Calculated properties

Within PET-OMAD-S+D3(BJ) (machine-learned potential), BeZn2S2Se in I-4m2 is found to have a Voigt–Reuss–Hill shear modulus of 36.99 GPa, a Young's modulus (Voigt–Reuss–Hill average) of 96.40 GPa, an elastic stiffness coefficient c11 of 140.8 GPa, an elastic stiffness coefficient c12 of 37.24 GPa, an elastic stiffness coefficient c13 of 65.56 GPa and an elastic stiffness coefficient c33 of 116.5 GPa.
Within AM05, Rb2CdSnBr6 in R3 is found to have a calculated bandgap of 1.54 eV.